Relaxed structures from a DFT study of Ge on Si's site at the threading edge (a-type) dislocation in SiC (P63mc)

They can include metastable forms and reference structures, such as a clean host or a free molecule. Learned potentials proposed many of the starting structures, and made any amorphous part.

The defect in the dipole's cell (C240GeSi239, charge +1, net moment 1 μB), relaxed in r2SCAN:
480
Lattice="13.9724 -16.1839 0.0157 16.7774 16.1839 -0.0009 0 0 10.0766" pbc="T T T"
Si 3.009 -3.273 0.006
Si 8.9 -3.332 0.009
Si 11.846 -3.2 0.008
Si 9.942 -0.523 0.007
Si 12.954 -0.446 0.006
Si 16.01 -0.385 0.008
Si 4.05 2.109 0.011
Si 7.648 2.099 0.024
Si 10.847 2.244 0.004
Si 9.01 4.915 0.002
Si 21.187 5.192 0.007
Si 16.814 13.044 0
Si 4.804 -0.775 0.077
Si 7.11 -0.803 0.111
Si 19.16 -0.259 0.06
C 5.957 -3.476 1.849
C 19.724 2.582 1.849
C 14.846 -13.967 1.9
C 10.43 -11.253 1.889
C 13.497 -11.276 1.898
C 16.629 -11.314 1.908
C 8.998 -8.598 1.883
C 12.038 -8.607 1.893
C 15.117 -8.589 1.901
C 18.231 -8.571 1.907
C 21.337 -8.543 1.91
C 7.483 -6.013 1.877
C 10.502 -5.965 1.888
C 13.528 -5.905 1.896
C 16.616 -5.844 1.901
C 19.761 -5.784 1.89
C 22.895 -5.74 1.906
C 8.904 -3.365 1.885
C 3.022 -3.268 1.887
C 11.846 -3.225 1.896
C 14.872 -3.164 1.898
C 24.626 -3.071 1.902
C 17.95 -3.026 1.879
C 21.441 -2.872 1.87
C 7.292 -0.758 1.938
C 4.674 -0.684 1.927
C 1.835 -0.495 1.875
C 10.03 -0.544 1.887
C 12.966 -0.455 1.891
C 15.972 -0.384 1.897
C 26.53 -0.411 1.899
C 29.59 -0.445 1.898
C 23.432 -0.297 1.901
C 18.955 -0.143 1.889
C 4.109 2.096 1.897
C 7.508 2.059 1.905
C 10.777 2.215 1.895
C 13.878 2.3 1.885
C 25.496 2.306 1.881
C 28.517 2.25 1.892
C 16.853 2.397 1.868
C 22.598 2.481 1.855
C 5.821 4.816 1.894
C 8.979 4.888 1.902
C 12.102 4.978 1.893
C 15.158 5.037 1.884
C 24.197 5.023 1.876
C 18.154 5.108 1.875
C 21.182 5.129 1.879
C 22.724 7.643 1.878
C 10.468 7.68 1.893
C 13.563 7.7 1.888
C 16.611 7.716 1.883
C 19.652 7.688 1.879
C 21.2 10.212 1.875
C 18.178 10.327 1.883
C 12.057 10.39 1.888
C 15.139 10.377 1.885
C 16.82 13.03 1.887
C 13.769 13.063 1.887
Si 13.215 -14.861 2.527
Si 11.924 -12.161 2.526
Si 15.02 -12.185 2.524
Si 10.501 -9.493 2.525
Si 13.566 -9.495 2.527
Si 16.669 -9.497 2.527
Si 19.79 -9.51 2.527
Si 8.999 -6.862 2.524
Si 5.947 -6.823 2.522
Si 12.028 -6.84 2.525
Si 15.091 -6.788 2.527
Si 18.208 -6.725 2.527
Si 21.329 -6.687 2.53
Si 4.449 -4.253 2.515
Si 7.452 -4.297 2.516
Si 10.416 -4.214 2.523
Si 13.4 -4.121 2.524
Si 16.485 -4.036 2.525
Si 26.149 -4.005 2.532
Si 22.986 -3.911 2.533
Ge 19.718 -3.832 2.529
Si 5.974 -1.776 2.511
Si 8.723 -1.62 2.522
Si 3.19 -1.507 2.534
Si 11.564 -1.44 2.521
Si 14.549 -1.376 2.516
Si 17.644 -1.254 2.504
Si 24.918 -1.301 2.537
Si 28.007 -1.347 2.531
Si 5.718 0.971 2.471
Si 9.283 1.178 2.506
Si 2.374 1.253 2.506
Si 12.434 1.321 2.514
Si 15.465 1.394 2.51
Si 26.932 1.359 2.527
Si 18.392 1.534 2.489
Si 23.945 1.457 2.53
Si 4.212 3.913 2.502
Si 7.422 3.895 2.502
Si 10.593 4.02 2.512
Si 13.679 4.092 2.515
Si 25.655 4.074 2.522
Si 16.696 4.162 2.511
Si 22.662 4.229 2.526
Si 19.676 4.293 2.523
Si 8.931 6.723 2.516
Si 12.035 6.782 2.517
Si 15.101 6.811 2.518
Si 18.128 6.843 2.52
Si 21.183 6.846 2.523
Si 24.234 6.762 2.522
Si 19.666 9.413 2.521
Si 10.481 9.502 2.517
Si 13.589 9.485 2.517
Si 16.641 9.471 2.52
Si 15.262 12.147 2.518
Si 18.269 12.077 2.521
Si 17.064 14.804 2.516
Si 21.837 -1.152 2.598
Si 21.123 1.782 2.623
C 5.955 -1.866 4.328
C 13.263 -14.866 4.426
C 11.945 -12.17 4.421
C 15.038 -12.187 4.424
C 10.508 -9.503 4.416
C 13.574 -9.501 4.422
C 16.678 -9.494 4.429
C 19.793 -9.519 4.435
C 9.001 -6.875 4.406
C 12.027 -6.852 4.417
C 5.943 -6.835 4.402
C 15.089 -6.794 4.427
C 18.216 -6.713 4.435
C 21.326 -6.679 4.438
C 4.442 -4.283 4.388
C 7.453 -4.329 4.392
C 10.414 -4.241 4.406
C 13.385 -4.136 4.419
C 16.487 -4.045 4.431
C 26.164 -4.013 4.432
C 22.972 -3.92 4.446
C 8.749 -1.698 4.402
C 3.233 -1.529 4.408
C 11.521 -1.468 4.415
C 14.493 -1.404 4.412
C 28.063 -1.359 4.424
C 17.584 -1.316 4.398
C 24.982 -1.306 4.422
C 21.956 -1.232 4.407
C 5.662 1.054 4.417
C 9.258 1.177 4.423
C 2.412 1.258 4.417
C 12.382 1.309 4.419
C 26.982 1.347 4.42
C 15.408 1.381 4.414
C 23.993 1.429 4.41
C 18.313 1.56 4.401
C 21.15 1.646 4.386
C 4.216 3.923 4.412
C 7.412 3.87 4.416
C 10.578 4.009 4.416
C 13.66 4.078 4.415
C 25.669 4.061 4.416
C 16.677 4.154 4.409
C 22.673 4.207 4.402
C 19.668 4.256 4.401
C 8.923 6.713 4.419
C 12.029 6.771 4.417
C 15.095 6.801 4.412
C 18.125 6.828 4.403
C 21.178 6.83 4.4
C 24.237 6.754 4.406
C 19.663 9.398 4.399
C 10.481 9.493 4.422
C 13.595 9.477 4.415
C 16.647 9.461 4.407
C 15.285 12.136 4.41
C 18.287 12.065 4.401
C 17.117 14.787 4.411
C 19.726 -3.82 4.51
Si 14.881 -13.972 5.048
Si 10.447 -11.261 5.046
Si 13.514 -11.283 5.045
Si 16.637 -11.317 5.041
Si 9.001 -8.605 5.044
Si 12.042 -8.616 5.045
Si 15.118 -8.597 5.045
Si 18.235 -8.576 5.047
Si 21.332 -8.551 5.048
Si 7.479 -6.032 5.042
Si 10.496 -5.982 5.044
Si 13.517 -5.918 5.045
Si 16.606 -5.856 5.047
Si 5.952 -3.523 5.046
Si 8.893 -3.422 5.049
Si 3.048 -3.284 5.035
Si 11.817 -3.244 5.044
Si 14.844 -3.182 5.045
Si 4.789 -0.703 5.002
Si 12.885 -0.468 5.049
Si 26.611 -0.419 5.047
Si 23.533 -0.314 5.037
Si 7.494 2.016 5.039
Si 4.11 2.11 5.023
Si 10.744 2.21 5.04
Si 28.559 2.241 5.048
Si 13.829 2.291 5.044
Si 25.536 2.295 5.05
Si 22.619 2.461 5.04
Si 5.82 4.804 5.032
Si 8.967 4.866 5.029
Si 12.087 4.967 5.035
Si 15.14 5.032 5.04
Si 24.207 5.021 5.044
Si 18.15 5.096 5.043
Si 21.181 5.109 5.035
Si 22.72 7.633 5.041
Si 10.468 7.664 5.035
Si 13.563 7.693 5.037
Si 16.613 7.709 5.038
Si 19.651 7.679 5.039
Si 21.198 10.198 5.04
Si 18.188 10.32 5.036
Si 12.07 10.382 5.037
Si 15.154 10.369 5.037
Si 16.854 13.021 5.036
Si 13.805 13.056 5.035
Si 22.904 -5.761 5.053
Si 19.76 -5.741 5.06
Si 17.985 -3.075 5.067
Si 24.656 -3.075 5.052
Si 21.408 -2.932 5.093
Si 7.263 -1.021 5.098
Si 9.954 -0.561 5.064
Si 1.915 -0.504 5.057
Si 29.661 -0.453 5.054
Si 15.844 -0.375 5.053
Si 18.615 -0.069 5.133
Si 16.791 2.41 5.055
Si 19.734 2.525 5.051
C 14.868 -13.967 6.942
C 13.505 -11.271 6.935
C 16.628 -11.308 6.937
C 10.441 -11.248 6.931
C 9.006 -8.58 6.924
C 12.04 -8.597 6.931
C 15.116 -8.587 6.938
C 18.234 -8.576 6.944
C 21.334 -8.547 6.946
C 7.484 -6 6.916
C 10.494 -5.947 6.926
C 13.52 -5.898 6.934
C 16.612 -5.848 6.944
C 5.952 -3.5 6.907
C 8.868 -3.351 6.915
C 3.041 -3.281 6.904
C 11.812 -3.219 6.927
C 14.856 -3.164 6.933
C 24.604 -3.062 6.946
C 5.131 -0.785 6.876
C 6.769 -0.808 6.89
C 2.037 -0.509 6.939
C 9.802 -0.548 6.941
C 12.863 -0.465 6.933
C 29.681 -0.451 6.941
C 15.899 -0.405 6.929
C 26.604 -0.418 6.936
C 18.935 -0.309 6.901
C 23.558 -0.332 6.911
C 4.109 2.114 6.927
C 7.583 2.091 6.937
C 10.792 2.231 6.935
C 28.545 2.247 6.937
C 13.871 2.297 6.934
C 25.523 2.303 6.933
C 16.861 2.371 6.934
C 22.632 2.544 6.898
C 19.742 2.574 6.905
C 5.83 4.798 6.933
C 8.994 4.902 6.924
C 12.108 4.988 6.928
C 15.163 5.035 6.926
C 18.16 5.116 6.918
C 24.209 5.053 6.921
C 21.183 5.17 6.901
C 10.469 7.686 6.93
C 13.567 7.706 6.927
C 16.615 7.725 6.921
C 19.648 7.708 6.913
C 22.724 7.668 6.916
C 21.197 10.221 6.913
C 18.183 10.336 6.916
C 12.055 10.399 6.93
C 15.147 10.385 6.924
C 16.849 13.032 6.919
C 13.783 13.066 6.923
C 19.752 -5.743 6.956
C 22.881 -5.73 6.953
C 17.994 -3.068 6.956
C 21.316 -2.865 6.978
Si 4.578 -2.493 7.546
Si 22.333 0.845 7.539
Si 16.523 -13.111 7.57
Si 13.36 -13.048 7.568
Si 11.992 -10.369 7.566
Si 15.083 -10.39 7.566
Si 18.228 -10.433 7.567
Si 8.967 -10.313 7.565
Si 7.49 -7.713 7.563
Si 10.522 -7.703 7.565
Si 13.567 -7.691 7.565
Si 16.66 -7.672 7.567
Si 19.776 -7.618 7.568
Si 22.876 -7.587 7.572
Si 5.957 -5.183 7.564
Si 8.961 -5.096 7.568
Si 11.965 -5.005 7.564
Si 15.02 -4.966 7.565
Si 18.129 -4.891 7.57
Si 24.492 -4.863 7.568
Si 21.312 -4.777 7.577
Si 7.34 -2.546 7.57
Si 10.242 -2.33 7.565
Si 13.249 -2.256 7.562
Si 16.317 -2.198 7.565
Si 26.263 -2.19 7.566
Si 19.508 -2.076 7.565
Si 23.088 -2.076 7.568
Si 3.757 0.34 7.567
Si 8.084 0.338 7.587
Si 0.563 0.446 7.56
Si 11.225 0.454 7.57
Si 14.277 0.521 7.571
Si 25.167 0.54 7.567
Si 28.215 0.48 7.57
Si 17.266 0.616 7.588
Si 20.117 0.896 7.552
Si 5.839 2.927 7.57
Si 9.122 3.094 7.559
Si 12.272 3.197 7.562
Si 27.078 3.174 7.568
Si 15.311 3.265 7.568
Si 24.134 3.325 7.561
Si 18.252 3.391 7.563
Si 21.198 3.48 7.551
Si 7.388 5.774 7.554
Si 10.518 5.864 7.555
Si 13.612 5.922 7.558
Si 16.641 5.977 7.56
Si 19.661 5.995 7.56
Si 22.717 5.957 7.561
Si 21.19 8.511 7.56
Si 12.021 8.6 7.556
Si 15.099 8.615 7.557
Si 18.144 8.594 7.557
Si 19.729 11.159 7.557
Si 13.637 11.287 7.555
Si 16.706 11.264 7.555
Si 18.425 13.902 7.555
Si 15.385 13.96 7.554
C 8.954 -10.31 9.447
C 7.492 -7.698 9.443
C 5.961 -5.152 9.435
C 8.979 -5.078 9.45
C 4.522 -2.479 9.429
C 7.398 -2.503 9.435
C 3.566 0.369 9.435
C 8.284 0.377 9.443
C 20.406 0.888 9.434
C 22.04 0.854 9.43
C 15.36 3.276 9.448
C 24.098 3.325 9.433
C 18.294 3.39 9.428
C 21.201 3.526 9.417
C 16.655 5.979 9.444
C 19.664 6.01 9.438
C 22.72 5.973 9.438
C 21.195 8.522 9.441
C 15.097 8.621 9.449
C 18.14 8.6 9.444
C 19.715 11.165 9.445
C 16.688 11.273 9.449
C 18.374 13.913 9.446
C 15.335 13.968 9.448
C 14.435 -15.725 9.46
C 16.493 -13.101 9.473
C 13.321 -13.039 9.463
C 11.977 -10.36 9.458
C 15.072 -10.382 9.467
C 18.228 -10.432 9.474
C 10.523 -7.695 9.452
C 13.569 -7.679 9.462
C 16.665 -7.663 9.469
C 19.776 -7.606 9.47
C 22.877 -7.578 9.475
C 11.983 -4.987 9.458
C 15.04 -4.949 9.463
C 18.145 -4.872 9.472
C 24.477 -4.854 9.469
C 21.313 -4.769 9.481
C 10.295 -2.304 9.454
C 13.303 -2.237 9.459
C 16.371 -2.176 9.459
C 26.213 -2.184 9.466
C 19.569 -2.056 9.484
C 23.036 -2.077 9.466
C 11.341 0.477 9.451
C 14.384 0.534 9.457
C 28.127 0.489 9.462
C 17.44 0.61 9.453
C 25.032 0.55 9.462
C 5.844 2.887 9.468
C 9.158 3.111 9.466
C 12.317 3.212 9.458
C 27.038 3.185 9.453
C 7.39 5.778 9.461
C 10.531 5.877 9.46
C 13.627 5.931 9.452
C 12.02 8.608 9.454
C 13.618 11.296 9.451
Si 14.817 -13.962 10.087
Si 13.485 -11.264 10.085
Si 16.612 -11.304 10.088
Si 10.421 -11.237 10.082
Si 8.998 -8.572 10.082
Si 12.035 -8.59 10.083
Si 15.111 -8.58 10.084
Si 18.232 -8.575 10.085
Si 21.334 -8.542 10.087
Si 7.484 -5.977 10.082
Si 10.502 -5.94 10.083
Si 13.529 -5.887 10.083
Si 16.62 -5.838 10.083
Si 19.751 -5.752 10.078
Si 22.885 -5.732 10.083
Si 5.953 -3.436 10.065
Si 14.888 -3.147 10.082
Si 18.019 -3.046 10.07
Si 24.584 -3.05 10.08
Si 21.333 -2.897 10.056
Si 1.905 -0.498 10.069
Si 26.506 -0.405 10.086
Si 29.598 -0.441 10.088
Si 23.349 -0.289 10.086
Si 13.928 2.312 10.077
Si 25.468 2.317 10.078
Si 28.494 2.256 10.084
Si 16.926 2.385 10.069
Si 22.569 2.533 10.06
Si 19.816 2.568 10.059
Si 5.83 4.795 10.071
Si 12.128 5 10.077
Si 15.184 5.049 10.075
Si 18.183 5.122 10.075
Si 24.19 5.054 10.076
Si 10.477 7.693 10.074
Si 13.572 7.716 10.074
Si 16.619 7.731 10.076
Si 19.653 7.723 10.079
Si 22.729 7.681 10.079
Si 21.202 10.243 10.078
Si 18.173 10.342 10.078
Si 12.049 10.407 10.071
Si 15.138 10.393 10.075
Si 13.752 13.078 10.072

The defect in the dipole's cell (C240GeSi239, charge -1, net moment 1 μB), relaxed in r2SCAN:
480
Lattice="13.9724 -16.1839 0.0157 16.7774 16.1839 -0.0009 0 0 10.0766" pbc="T T T"
Si 7.481 -5.984 0.006
Si 3.007 -3.279 0.007
Si 8.897 -3.333 0.01
Si 11.844 -3.198 0.01
Si 14.888 -3.141 0.009
Si 18.025 -3.039 0.011
Si 9.936 -0.521 0.007
Si 12.948 -0.442 0.007
Si 16.005 -0.381 0.014
Si 26.52 -0.4 0.013
Si 23.388 -0.285 0.028
Si 4.055 2.112 0.01
Si 7.647 2.105 0.022
Si 22.568 2.514 0.015
Si 18.187 5.102 0.005
Si 21.187 5.17 0.014
Si 19.653 7.708 0.005
Si 18.173 10.333 0.002
Si 16.813 13.04 0.001
Si 4.802 -0.778 0.078
Si 7.104 -0.802 0.112
Si 19.13 -0.258 0.105
C 14.858 -13.964 1.898
C 13.503 -11.273 1.897
C 16.635 -11.307 1.906
C 10.437 -11.249 1.889
C 8.995 -8.603 1.885
C 12.038 -8.605 1.893
C 15.116 -8.586 1.9
C 18.234 -8.553 1.905
C 21.331 -8.522 1.908
C 7.479 -6.019 1.878
C 10.496 -5.966 1.889
C 13.522 -5.905 1.896
C 16.609 -5.841 1.899
C 19.753 -5.704 1.911
C 22.89 -5.72 1.905
C 5.953 -3.482 1.85
C 8.896 -3.365 1.887
C 3.021 -3.275 1.888
C 11.838 -3.225 1.898
C 14.865 -3.167 1.9
C 17.989 -3.051 1.907
C 24.624 -3.07 1.905
C 21.354 -2.895 1.882
C 7.278 -0.756 1.94
C 4.67 -0.689 1.926
C 1.843 -0.496 1.874
C 10.012 -0.542 1.886
C 12.936 -0.454 1.891
C 15.915 -0.398 1.895
C 26.586 -0.412 1.897
C 29.615 -0.445 1.896
C 23.603 -0.282 1.872
C 18.838 -0.152 1.912
C 4.117 2.096 1.896
C 7.507 2.063 1.905
C 10.768 2.221 1.894
C 13.867 2.301 1.885
C 25.526 2.318 1.879
C 28.534 2.253 1.89
C 16.837 2.398 1.867
C 19.754 2.514 1.863
C 22.596 2.459 1.882
C 5.822 4.825 1.892
C 8.974 4.898 1.9
C 12.097 4.982 1.892
C 15.154 5.036 1.884
C 24.193 5.013 1.882
C 18.166 5.081 1.88
C 21.184 5.108 1.884
C 22.721 7.632 1.881
C 10.465 7.688 1.892
C 13.562 7.7 1.887
C 16.615 7.704 1.884
C 19.653 7.675 1.882
C 21.198 10.203 1.876
C 18.179 10.318 1.884
C 12.057 10.391 1.886
C 15.142 10.37 1.886
C 16.823 13.025 1.887
C 13.773 13.059 1.888
Si 13.225 -14.861 2.525
Si 11.928 -12.161 2.524
Si 15.025 -12.181 2.522
Si 10.501 -9.494 2.524
Si 13.567 -9.492 2.525
Si 16.674 -9.485 2.525
Si 19.79 -9.494 2.524
Si 8.995 -6.869 2.525
Si 5.944 -6.836 2.524
Si 12.025 -6.839 2.525
Si 15.091 -6.782 2.525
Si 18.212 -6.694 2.525
Si 21.321 -6.648 2.527
Si 4.446 -4.263 2.517
Si 7.448 -4.303 2.517
Si 10.411 -4.214 2.524
Si 13.399 -4.119 2.525
Si 16.495 -4.029 2.526
Si 26.137 -4.003 2.531
Si 22.942 -3.863 2.529
Si 19.711 -3.798 2.534
Si 5.967 -1.782 2.512
Si 8.712 -1.618 2.523
Si 3.19 -1.513 2.533
Si 11.548 -1.437 2.522
Si 14.519 -1.376 2.519
Si 17.596 -1.256 2.521
Si 24.959 -1.292 2.526
Si 28.032 -1.347 2.528
Ge 21.725 -0.87 2.534
Si 5.73 0.963 2.468
Si 9.283 1.185 2.505
Si 2.382 1.253 2.503
Si 12.429 1.322 2.514
Si 15.46 1.385 2.512
Si 26.947 1.357 2.523
Si 18.375 1.516 2.496
Si 23.975 1.456 2.514
Si 4.216 3.917 2.499
Si 7.421 3.903 2.5
Si 10.589 4.027 2.51
Si 13.677 4.09 2.515
Si 16.695 4.149 2.512
Si 25.659 4.073 2.52
Si 19.693 4.227 2.524
Si 22.656 4.182 2.529
Si 8.925 6.739 2.514
Si 24.23 6.745 2.523
Si 12.031 6.787 2.516
Si 15.099 6.805 2.518
Si 18.133 6.817 2.521
Si 21.181 6.819 2.526
Si 19.665 9.397 2.523
Si 10.471 9.518 2.514
Si 13.585 9.485 2.517
Si 16.642 9.459 2.52
Si 15.261 12.141 2.518
Si 18.268 12.068 2.522
Si 17.075 14.8 2.515
Si 21.139 1.523 2.581
C 5.952 -1.87 4.329
C 13.27 -14.866 4.425
C 11.948 -12.169 4.419
C 15.042 -12.185 4.423
C 10.507 -9.504 4.416
C 13.574 -9.499 4.421
C 16.678 -9.488 4.427
C 19.791 -9.509 4.433
C 8.998 -6.88 4.408
C 12.023 -6.851 4.417
C 5.942 -6.843 4.404
C 15.086 -6.789 4.426
C 18.212 -6.702 4.433
C 21.322 -6.664 4.435
C 4.441 -4.29 4.389
C 7.45 -4.333 4.393
C 10.407 -4.242 4.407
C 13.378 -4.135 4.42
C 16.477 -4.038 4.431
C 26.166 -4.011 4.433
C 22.971 -3.907 4.443
C 19.719 -3.799 4.444
C 8.742 -1.697 4.403
C 3.233 -1.534 4.407
C 11.512 -1.465 4.417
C 14.48 -1.398 4.416
C 28.075 -1.359 4.424
C 17.546 -1.285 4.415
C 24.997 -1.303 4.422
C 21.946 -1.198 4.446
C 5.665 1.05 4.415
C 9.253 1.181 4.423
C 2.416 1.257 4.415
C 12.372 1.311 4.42
C 26.987 1.348 4.419
C 15.395 1.374 4.417
C 23.992 1.428 4.408
C 18.294 1.582 4.399
C 21.108 1.598 4.41
C 4.218 3.926 4.41
C 7.411 3.876 4.414
C 10.573 4.014 4.415
C 13.654 4.077 4.415
C 25.67 4.059 4.415
C 16.667 4.154 4.41
C 22.664 4.185 4.408
C 19.666 4.255 4.404
C 8.919 6.722 4.417
C 24.233 6.743 4.409
C 12.025 6.775 4.416
C 15.091 6.801 4.412
C 18.122 6.822 4.406
C 21.178 6.82 4.404
C 19.662 9.39 4.401
C 10.479 9.5 4.419
C 13.593 9.478 4.414
C 16.646 9.456 4.408
C 15.287 12.133 4.41
C 18.287 12.059 4.401
C 17.123 14.785 4.411
Si 14.883 -13.971 5.046
Si 10.443 -11.264 5.044
Si 13.513 -11.282 5.043
Si 16.639 -11.311 5.039
Si 8.995 -8.614 5.045
Si 12.039 -8.616 5.044
Si 15.117 -8.591 5.043
Si 18.235 -8.56 5.044
Si 21.33 -8.532 5.045
Si 7.475 -6.039 5.044
Si 10.491 -5.984 5.045
Si 13.513 -5.914 5.044
Si 16.603 -5.842 5.046
Si 19.755 -5.708 5.042
Si 22.902 -5.738 5.046
Si 5.949 -3.527 5.048
Si 8.888 -3.422 5.05
Si 3.046 -3.29 5.035
Si 11.812 -3.242 5.043
Si 14.839 -3.172 5.043
Si 24.653 -3.064 5.047
Si 17.976 -3.041 5.049
Si 4.786 -0.707 5.002
Si 12.888 -0.469 5.048
Si 15.88 -0.394 5.046
Si 26.613 -0.421 5.044
Si 23.531 -0.317 5.036
Si 18.8 -0.078 5.017
Si 7.498 2.021 5.038
Si 4.113 2.111 5.021
Si 10.745 2.213 5.039
Si 28.558 2.24 5.046
Si 13.832 2.283 5.042
Si 25.527 2.29 5.046
Si 22.585 2.424 5.037
Si 19.721 2.521 5.046
Si 5.82 4.814 5.029
Si 8.966 4.875 5.027
Si 12.088 4.968 5.034
Si 15.141 5.027 5.039
Si 24.195 5.001 5.044
Si 18.149 5.083 5.041
Si 21.178 5.092 5.036
Si 22.717 7.621 5.043
Si 10.466 7.674 5.032
Si 13.562 7.693 5.036
Si 16.613 7.701 5.038
Si 19.65 7.666 5.04
Si 21.195 10.188 5.041
Si 18.187 10.312 5.037
Si 12.068 10.388 5.035
Si 15.153 10.366 5.037
Si 16.853 13.017 5.036
Si 13.805 13.057 5.033
Si 21.412 -2.896 5.071
Si 7.258 -1.018 5.097
Si 9.951 -0.56 5.065
Si 1.917 -0.507 5.056
Si 29.664 -0.455 5.053
Si 16.791 2.398 5.053
C 14.873 -13.965 6.94
C 13.507 -11.269 6.933
C 16.631 -11.303 6.935
C 10.443 -11.247 6.93
C 9.003 -8.585 6.925
C 12.039 -8.597 6.931
C 15.115 -8.583 6.936
C 18.234 -8.566 6.943
C 21.331 -8.534 6.944
C 7.482 -6.005 6.918
C 10.49 -5.949 6.926
C 13.516 -5.896 6.934
C 16.608 -5.842 6.943
C 19.748 -5.726 6.943
C 22.88 -5.721 6.948
C 5.95 -3.503 6.909
C 8.864 -3.352 6.916
C 3.039 -3.286 6.905
C 11.807 -3.218 6.928
C 14.85 -3.162 6.935
C 17.99 -3.063 6.946
C 24.607 -3.058 6.946
C 5.128 -0.787 6.876
C 6.766 -0.809 6.89
C 2.041 -0.51 6.938
C 9.795 -0.546 6.942
C 12.856 -0.462 6.934
C 29.69 -0.451 6.94
C 15.892 -0.407 6.929
C 26.617 -0.417 6.933
C 18.926 -0.304 6.876
C 23.573 -0.329 6.92
C 4.111 2.116 6.925
C 7.581 2.094 6.935
C 10.787 2.234 6.934
C 28.551 2.249 6.934
C 13.865 2.297 6.933
C 25.528 2.305 6.93
C 16.855 2.366 6.934
C 22.631 2.533 6.903
C 19.738 2.566 6.913
C 5.83 4.806 6.931
C 8.991 4.909 6.923
C 12.104 4.99 6.926
C 15.16 5.033 6.926
C 24.207 5.046 6.923
C 18.158 5.107 6.92
C 21.182 5.158 6.906
C 10.467 7.692 6.928
C 13.566 7.707 6.927
C 16.614 7.719 6.922
C 19.647 7.699 6.916
C 22.723 7.66 6.918
C 21.195 10.215 6.914
C 18.183 10.33 6.917
C 12.056 10.401 6.929
C 15.148 10.382 6.924
C 16.85 13.029 6.919
C 13.785 13.067 6.923
C 21.31 -2.86 6.968
Si 4.576 -2.497 7.546
Si 16.526 -13.106 7.568
Si 13.362 -13.047 7.566
Si 11.991 -10.369 7.564
Si 15.084 -10.386 7.564
Si 18.229 -10.421 7.565
Si 8.962 -10.322 7.566
Si 7.486 -7.721 7.565
Si 10.518 -7.706 7.565
Si 13.565 -7.687 7.564
Si 16.659 -7.662 7.565
Si 19.775 -7.594 7.565
Si 22.875 -7.571 7.568
Si 5.954 -5.188 7.565
Si 8.958 -5.099 7.568
Si 11.962 -5.003 7.564
Si 15.018 -4.959 7.564
Si 18.128 -4.873 7.565
Si 24.49 -4.854 7.567
Si 21.308 -4.755 7.57
Si 7.337 -2.547 7.571
Si 10.239 -2.328 7.565
Si 13.248 -2.252 7.563
Si 16.319 -2.191 7.565
Si 26.261 -2.187 7.567
Si 23.083 -2.068 7.573
Si 19.496 -2.05 7.56
Si 3.757 0.341 7.566
Si 8.081 0.339 7.586
Si 0.567 0.446 7.559
Si 11.224 0.456 7.569
Si 14.284 0.517 7.568
Si 25.174 0.542 7.564
Si 28.219 0.481 7.568
Si 17.288 0.597 7.565
Si 22.331 0.836 7.556
Si 20.111 0.877 7.56
Si 5.84 2.934 7.568
Si 9.122 3.099 7.557
Si 12.273 3.197 7.56
Si 27.078 3.172 7.565
Si 15.314 3.256 7.567
Si 24.127 3.312 7.565
Si 18.252 3.375 7.569
Si 21.194 3.461 7.559
Si 7.387 5.787 7.552
Si 10.518 5.871 7.553
Si 13.613 5.92 7.557
Si 22.713 5.943 7.565
Si 16.644 5.966 7.561
Si 19.66 5.98 7.563
Si 21.188 8.5 7.561
Si 12.021 8.604 7.555
Si 15.099 8.61 7.557
Si 18.144 8.584 7.558
Si 19.727 11.152 7.557
Si 13.636 11.288 7.554
Si 16.705 11.259 7.556
Si 18.424 13.899 7.555
Si 15.384 13.96 7.553
C 8.953 -10.315 9.448
C 7.489 -7.704 9.445
C 5.958 -5.156 9.436
C 4.519 -2.482 9.429
C 7.394 -2.504 9.437
C 3.57 0.37 9.434
C 8.275 0.379 9.443
C 17.426 0.61 9.442
C 25.062 0.559 9.449
C 22.047 0.838 9.448
C 20.405 0.863 9.448
C 27.048 3.187 9.449
C 15.355 3.275 9.446
C 24.097 3.315 9.439
C 18.297 3.378 9.435
C 21.202 3.509 9.426
C 16.657 5.972 9.447
C 19.665 5.999 9.442
C 22.718 5.963 9.442
C 21.194 8.515 9.443
C 18.141 8.593 9.446
C 19.714 11.16 9.447
C 16.69 11.269 9.45
C 18.375 13.912 9.446
C 15.339 13.968 9.449
C 14.444 -15.723 9.458
C 16.499 -13.097 9.471
C 13.329 -13.036 9.46
C 11.98 -10.359 9.456
C 15.075 -10.378 9.465
C 18.229 -10.422 9.472
C 10.52 -7.697 9.453
C 13.566 -7.677 9.461
C 16.663 -7.657 9.466
C 19.773 -7.587 9.472
C 22.875 -7.569 9.473
C 8.974 -5.08 9.451
C 11.977 -4.987 9.459
C 15.034 -4.947 9.463
C 18.139 -4.866 9.468
C 24.478 -4.851 9.468
C 21.309 -4.761 9.472
C 10.288 -2.303 9.455
C 13.296 -2.235 9.46
C 16.368 -2.178 9.466
C 26.217 -2.181 9.467
C 19.555 -2.051 9.484
C 23.034 -2.077 9.476
C 11.329 0.48 9.45
C 14.371 0.536 9.455
C 28.144 0.492 9.458
C 5.844 2.893 9.466
C 9.152 3.117 9.464
C 12.311 3.215 9.456
C 7.388 5.789 9.459
C 10.528 5.882 9.458
C 13.626 5.931 9.452
C 12.02 8.61 9.453
C 15.098 8.617 9.45
C 13.62 11.295 9.451
Si 14.823 -13.959 10.085
Si 13.488 -11.262 10.083
Si 16.615 -11.297 10.085
Si 10.423 -11.239 10.082
Si 8.995 -8.58 10.083
Si 12.034 -8.589 10.083
Si 15.112 -8.575 10.082
Si 18.233 -8.559 10.083
Si 21.331 -8.524 10.085
Si 10.499 -5.941 10.083
Si 13.528 -5.883 10.082
Si 16.619 -5.829 10.081
Si 19.75 -5.722 10.087
Si 22.878 -5.716 10.084
Si 5.95 -3.44 10.065
Si 24.577 -3.042 10.088
Si 21.307 -2.885 10.078
Si 1.909 -0.498 10.069
Si 29.606 -0.44 10.087
Si 10.844 2.248 10.079
Si 13.927 2.311 10.077
Si 25.476 2.316 10.078
Si 28.5 2.257 10.082
Si 16.925 2.373 10.071
Si 19.82 2.542 10.081
Si 5.831 4.807 10.069
Si 9.007 4.924 10.076
Si 12.126 5.002 10.075
Si 15.183 5.042 10.076
Si 24.186 5.04 10.084
Si 10.473 7.701 10.072
Si 13.57 7.715 10.074
Si 16.62 7.72 10.078
Si 22.725 7.668 10.082
Si 21.2 10.234 10.08
Si 12.045 10.412 10.071
Si 15.136 10.389 10.075
Si 13.75 13.079 10.074
